First-principles data

PW91 predicts that the (11-20) surface of Sn4PbS3Te2 (R3m) (8.6 Å film) has a calculated smallest valence-to-conduction band gap at the same k-point of 1.011 eV.

DFT (PBE) gives a neutral C-on-Ge antisite (site 2 of 2) in Si3CGe2 (P3m1) (24-atom cell, from the pure elements) (remark: doubtful: it includes the strain energy of another functional's geometry) a defect formation enthalpy ΔHf of 0.08 eV.

rev-vdW-DF2 gives a sheet of CrIP (R3m) (1 ML) a net magnetization of 0.67 μB/atom.

DFT (PBE) gives a sheet of CrO6Te (Pm) (2L) (remark: doubtful) a CBM depth below vacuum of 6.97 eV.